First-principles data

- Pt2RbKCs2C4 (Cm, no. 8), -2% biaxial strain in the (010) plane: r2SCAN meta-GGA strain energy 11.97 meV/atom, mean in-plane stress σ∥ (positive = tensile) -3.634 GPa
- beta-cristobalite SiO2 (I-42d, no. 122), +3% biaxial strain in the (100) plane: non-SCC DFTB (tight binding) strain energy 9.404 meV/atom, mean in-plane stress σ∥ (positive = tensile) 3.468 GPa
- Sc2InAl3N6 (P-3m1), -0.8% biaxial strain in the (0001) plane: PET-OMAD-S (machine-learned potential) strain energy 2.160 meV/atom, mean in-plane stress σ∥ (positive = tensile) -4.396 GPa
- t-HfO2, -2.4% biaxial strain in the (100) plane: PET-MAD-S 1.6+D3(BJ) (machine-learned potential) strain energy 13.31 meV/atom, mean in-plane stress σ∥ (positive = tensile) -8.553 GPa
- ZnAs (Pbca, no. 61), -2.4% uniaxial strain along [010], other dimensions held: DFT (PBEsol) strain energy 4.966 meV/atom, σ_uniaxial (tensile > 0) -3.550 GPa
- CaGeO3 perovskite (Pnma, no. 62), -0.75% biaxial strain in the (100) plane: r2SCAN+D3(BJ) strain energy 1.499 meV/atom, mean in-plane stress σ∥ (positive = tensile) -3.158 GPa
- AlInS3 (R3m, no. 160), +1.5% biaxial strain in the (0001) plane: rev-vdW-DF2 strain energy 3.763 meV/atom, mean in-plane stress σ∥ (positive = tensile) 1.847 GPa
- CsI2 (C2/m, no. 12), +6.75% shear strain between [010] and [100]: WC strain energy 1.810 meV/atom, stress in shear 0.164 GPa